At the r2SCAN+U+rVV10 level, Rb2CrSnCl6 (space group C2/m) shows a splitting between the top valence band and the next same-spin band of 1.25 eV.
At the r2SCAN+U level, CaMgVF₆ (space group P3̄1c, trigonal) shows a splitting between the top valence band and the next same-spin band of 0.00 eV.
According to r2SCAN+U, NaLiFe₂Si₄O₁₂ (space group C2, monoclinic) has a splitting between the top valence band and the next same-spin band of 0.02 eV.
At the r2SCAN+U level, NaFeMo₂O₈ (space group C2/c, monoclinic) shows a splitting between the top valence band and the next same-spin band of 0.00 eV.
According to r2SCAN+U, Ag3Cr(PO4)2 (space group C2/m) has a splitting between the top valence band and the next same-spin band of 0.01 eV.
According to r2SCAN+U+rVV10, RbBiVI₆ (space group P312, trigonal) has a splitting between the top valence band and the next same-spin band of 0.00 eV.
According to r2SCAN+U+rVV10, NiSe₂O₅ (space group C2/c, monoclinic) has a splitting between the top valence band and the next same-spin band of 0.01 eV.
According to r2SCAN+rVV10, K₃CeBi₂Se₆ (space group C2/m, monoclinic) has a splitting between the top valence band and the next same-spin band of 1.41 eV and an energy distance to the opposite-spin VBM of 1.41 eV.
According to DFT-r2SCAN, CsPuTaO₆ (space group Imma, orthorhombic) has a splitting between the top valence band and the next same-spin band of 0.00 eV.
At the r2SCAN+rVV10 level, TlPuSe₄ (space group P4/nbm, tetragonal) shows a splitting between the top valence band and the next same-spin band of 0.10 eV.
At the r2SCAN+rVV10 level, MnScInSe₃ (space group Cmcm, orthorhombic) shows a splitting between the top valence band and the next same-spin band of 0.23 eV.
At the DFT-r2SCAN level, NiCN2 (space group P63/mmc) shows a splitting between the top valence band and the next same-spin band of 0.00 eV.
According to DFT-r2SCAN, CmFeAsO (space group P4/nmm, tetragonal) has a splitting between the top valence band and the next same-spin band of 0.87 eV.
According to DFT-r2SCAN, Rb₂ReF₆ (space group P3̄m1, trigonal) has a splitting between the top valence band and the next same-spin band of 0.00 eV.
At the r2SCAN+U level, RaCoO₂Cl (space group Cmcm, orthorhombic) shows a splitting between the top valence band and the next same-spin band of 0.68 eV.
At the DFT-r2SCAN level, Li3ScTi2S6 (space group P-1) shows a splitting between the top valence band and the next same-spin band of 0.00 eV.
At the r2SCAN+U+rVV10 level, MnGa₂I₂Br₆ (space group C2/m, monoclinic) shows a splitting between the top valence band and the next same-spin band of 0.00 eV.
At the r2SCAN+rVV10 level, HgNp₂Br₈ (space group C2/m, monoclinic) shows a splitting between the top valence band and the next same-spin band of 0.10 eV.
At the r2SCAN+rVV10 level, Na₂Sr₃NpS₆ (space group C2/m, monoclinic) shows a splitting between the top valence band and the next same-spin band of 0.00 eV.
According to r2SCAN+U, TlFePaO5 (space group P-1) has a splitting between the top valence band and the next same-spin band of 0.74 eV.
At the r2SCAN+U level, Li₆Cr₂O₇ (space group P1̄, triclinic) shows a splitting between the top valence band and the next same-spin band of 0.05 eV.
At the r2SCAN+rVV10 level, K₃TlNp₂S₆ (space group C2/m, monoclinic) shows a splitting between the top valence band and the next same-spin band of 0.23 eV.
According to r2SCAN+rVV10, AgNpH₂Cl₈ (space group P1̄, triclinic) has a splitting between the top valence band and the next same-spin band of 0.07 eV.
At the r2SCAN+rVV10 level, Rb2PaI4Cl2 (space group C2/m) shows a splitting between the top valence band and the next same-spin band of 1.66 eV and an energy distance to the opposite-spin VBM of 1.69 eV.
At the DFT-r2SCAN level, Ba6PtRu2O12Cl2 (space group P-3m1) shows a splitting between the top valence band and the next same-spin band of 0.01 eV.
According to DFT-r2SCAN, FeGa₂SeS₃ (space group P1, triclinic) has a splitting between the top valence band and the next same-spin band of 0.94 eV.
At the r2SCAN+U level, MnSn3(PO4)4 (space group Pm) shows a splitting between the top valence band and the next same-spin band of 0.52 eV.
At the r2SCAN+U level, Ba₃CaMo₂O₉ (space group C2, monoclinic) shows a splitting between the top valence band and the next same-spin band of 0.14 eV.
At the r2SCAN+U level, Li₃Al₂VO₆ (space group C2/m, monoclinic) shows a splitting between the top valence band and the next same-spin band of 0.10 eV.
At the r2SCAN+rVV10 level, CeErTe3 (space group Cmcm) shows a splitting between the top valence band and the next same-spin band of 0.07 eV.
At the r2SCAN+U level, Zn2MnO3 (space group Cc) shows a splitting between the top valence band and the next same-spin band of 0.00 eV.
According to DFT-r2SCAN, BaPd₂F₆ (space group I4/mmm, tetragonal) has a splitting between the top valence band and the next same-spin band of 0.31 eV.